## amorphous oxide of Ga and Zn in the atomic ratio 1:1, Zn atom (bonded to 4 O; 3.74 Å from the defect) at an O vacancy holding one H (charge +1; as H on metal; the missing O was bonded to 1 Ga and 2 Zn; nearest metals Ga at 1.7 Å, Zn at 2.0 Å, Zn at 2.2 Å, Zn at 2.9 Å and Zn at 3.8 Å)
r2SCAN results
remark: such values missed their lab check; a learned potential made the glass
⁶⁷Zn quadrupole coupling constant (C_Q): -12.2 MHz
η (EFG): 0.19

## amorphous oxide of In and Zn in the atomic ratio 1:5, Zn atom (bonded to 5 O; to 4 O without the defect; 3.31 Å from the defect) at interstitial H (charge -1; as a hydroxyl; nearest metals Zn at 2.5 Å, Zn at 2.6 Å, Zn at 2.6 Å, Zn at 2.7 Å and In at 2.7 Å)
HSE06 on r²SCAN geometries results
remark: such values missed their lab check; a learned potential made the glass; it may ionize in a larger cell; metals trap two of the electrons, and in HSE06 such forms are almost never as stable as charge +1; includes a lasting rearrangement of the glass
⁶⁷Zn quadrupole coupling constant (C_Q): -18.7 MHz

## a-In–Ga–Zn–O with cation ratio In:Ga:Zn = 1:2:1, Zn atom (bonded to 3 O; to 4 O without the defect; 2.33 Å from the defect) at an O vacancy (charge +2; the missing O was bonded to 2 Ga and 1 Zn; nearest metals Ga at 1.9 Å, Zn at 2.3 Å, Ga at 2.6 Å, Zn at 3.2 Å and Zn at 3.2 Å)
r2SCAN results
remark: such values missed their lab check; a learned potential made the glass
⁶⁷Zn quadrupole coupling constant (C_Q): 51.8 MHz
η (EFG): 0.36

## amorphous oxide of In and Zn in the atomic ratio 1:3, Zn atom (bonded to 3 O and 1 H; to 4 O without the defect; 1.93 Å from the defect) at an O vacancy holding two H (charge 0; as two H on metals; the missing O was bonded to 1 In and 3 Zn; nearest metals In at 2.0 Å, Zn at 2.1 Å, Zn at 2.1 Å, Zn at 2.3 Å and In at 3.3 Å)
LAK on r²SCAN geometries results
remark: such values missed their lab check; a learned potential made the glass
⁶⁷Zn quadrupole coupling constant (C_Q): 29.4 MHz

## amorphous oxide of In and Zn in the atomic ratio 1:1, Zn atom (bonded to 4 O at 1.95 to 2.07 Å) (the higher in coupling of 2 such), defect-free, quenched sample 5
HSE06 on r²SCAN geometries results
remark: such values missed their lab check; a learned potential made the glass
⁶⁷Zn quadrupole coupling constant (C_Q): -16.7 MHz

## amorphous oxide of Ga and Zn in the atomic ratio 1:5, Zn atom (bonded to 4 O; 3.88 Å from the defect) at interstitial H (charge -1; as H on metal; nearest metals Zn at 1.6 Å, Ga at 2.6 Å, Zn at 2.7 Å, Zn at 3.0 Å and Ga at 3.0 Å)
LAK on r²SCAN geometries results
remark: such values missed their lab check; a learned potential made the glass; usually not the lowest form at this charge; includes a lasting rearrangement of the glass
⁶⁷Zn quadrupole coupling constant (C_Q): 28.2 MHz

## a-In–Ga–Zn–O with cation ratio In:Ga:Zn = 3:1:1, Zn atom (bonded to 4 O; 2.54 Å from the defect) at interstitial H (charge +1; as a hydroxyl; nearest metals In at 2.4 Å, Zn at 2.5 Å, Zn at 2.6 Å, In at 2.6 Å and In at 2.6 Å)
HSE06 on r²SCAN geometries results
remark: such values missed their lab check; a learned potential made the glass
⁶⁷Zn quadrupole coupling constant (C_Q): 25.2 MHz

## a-In–Ga–Zn–O with cation ratio In:Ga:Zn = 1:1:4, Zn atom (bonded to 4 O; 2.43 Å from the defect) at an O vacancy with one H 3.8 Å away (charge -1; as H on metal; the missing O was bonded to 1 In, 1 Ga and 2 Zn; the metals nearest to the vacant site are Zn at 1.6 Å, In at 1.6 Å, Zn at 2.1 Å, Zn at 2.4 Å and Ga at 2.9 Å)
HSE06 on r²SCAN geometries results
remark: such values missed their lab check; a learned potential made the glass; it may ionize in a larger cell; metals trap two of the electrons, and in HSE06 such forms are almost never as stable as charge +1
⁶⁷Zn quadrupole coupling constant (C_Q): 32.1 MHz

## amorphous oxide of In and Zn in the atomic ratio 1:2, Zn atom (with a share of the trapped electrons; neighbours O at 1.94, 2.03 and 2.03 Å; nearest metal Zn at 2.47 Å; 1.72 Å from the defect) at an O vacancy (charge 0; the missing O was bonded to 5 Zn; nearest metals Zn at 1.7 Å, Zn at 1.8 Å, Zn at 2.0 Å, Zn at 2.1 Å and Zn at 2.5 Å)
LAK on r²SCAN geometries results
remark: such values missed their lab check; a learned potential made the glass; it may ionize in a larger cell
⁶⁷Zn quadrupole coupling constant (C_Q): -12.3 MHz
η (EFG): 0.75

## a-In–Ga–Zn–O with cation ratio In:Ga:Zn = 5:1:6, Zn atom (bonded to 4 O; 3.96 Å from the defect) at an O vacancy holding one H (charge +1; as H on metal; the missing O was bonded to 2 In and 2 Zn; nearest metals In at 1.8 Å, In at 2.1 Å, Zn at 2.4 Å, Zn at 2.7 Å and Zn at 2.9 Å)
r2SCAN results
remark: such values missed their lab check; a learned potential made the glass; includes a lasting rearrangement of the glass
⁶⁷Zn quadrupole coupling constant (C_Q): -8.9 MHz
η (EFG): 0.28

## a-In–Ga–Zn–O with cation ratio In:Ga:Zn = 2:1:2, Zn atom (bonded to 4 O; 3.29 Å from the defect) at two interstitial H from a split H2 (charge 0; as one H on metal and a hydroxyl; the metals nearest to either H are Zn at 1.6 Å, In at 2.7 Å, In at 2.8 Å, Zn at 2.8 Å and In at 3.1 Å)
LAK on r²SCAN geometries results
remark: such values missed their lab check; a learned potential made the glass
⁶⁷Zn quadrupole coupling constant (C_Q): -19.1 MHz

## a-In–Ga–Zn–O with cation ratio In:Ga:Zn = 1:4:1, Zn atom (bonded to 4 O at 1.87 to 2.26 Å), defect-free, quenched sample 4
r2SCAN results
remark: such values missed their lab check; a learned potential made the glass
⁶⁷Zn quadrupole coupling constant (C_Q): -37.4 MHz
η (EFG): 0.82

## a-In–Ga–Zn–O with cation ratio In:Ga:Zn = 2:1:3, Zn atom (bonded to 5 O; 3.65 Å from the defect) at interstitial H (charge -1; as H on metal; nearest metals Zn at 1.7 Å, Zn at 1.9 Å, Zn at 2.5 Å, Zn at 2.8 Å and Zn at 3.1 Å)
r2SCAN results
remark: such values missed their lab check; a learned potential made the glass; usually not the lowest form at this charge; includes a lasting rearrangement of the glass
⁶⁷Zn quadrupole coupling constant (C_Q): 25.7 MHz
η (EFG): 0.55

## a-In–Ga–Zn–O with cation ratio In:Ga:Zn = 1:3:2, Zn atom (bonded to 4 O; 3.41 Å from the defect) at interstitial H (charge -1; as H on metal; nearest metals In at 1.9 Å, Ga at 1.9 Å, Zn at 2.0 Å, Ga at 3.1 Å and Ga at 3.3 Å)
HSE06 on r²SCAN geometries results
remark: such values missed their lab check; a learned potential made the glass; usually not the lowest form at this charge
⁶⁷Zn quadrupole coupling constant (C_Q): 25.8 MHz

## amorphous oxide of Ga and Zn in the atomic ratio 2:1, Zn atom (bonded to 4 O; 3.84 Å from the defect) at interstitial H (charge -1; as H on metal; nearest metals Ga at 1.5 Å, Ga at 2.6 Å, Ga at 2.8 Å, Ga at 3.1 Å and Zn at 3.1 Å)
LAK on r²SCAN geometries results
remark: such values missed their lab check; a learned potential made the glass; usually not the lowest form at this charge; includes a lasting rearrangement of the glass
⁶⁷Zn quadrupole coupling constant (C_Q): 22.1 MHz

## low-density amorphous InGaZnO<sub>4</sub> (5.53 g/cm³), Zn atom (bonded to 5 O; to 4 O without the defect; 3.85 Å from the defect) at an O vacancy (charge +2; the missing O was bonded to 1 In, 1 Ga and 2 Zn; nearest metals Zn at 1.5 Å, Ga at 2.3 Å, In at 2.4 Å, Ga at 3.2 Å and Zn at 3.3 Å)
HSE06 on r²SCAN geometries results
remark: such values missed their lab check; a learned potential made the glass; the sign means little, as η is near 1
⁶⁷Zn quadrupole coupling constant (C_Q): -14.4 MHz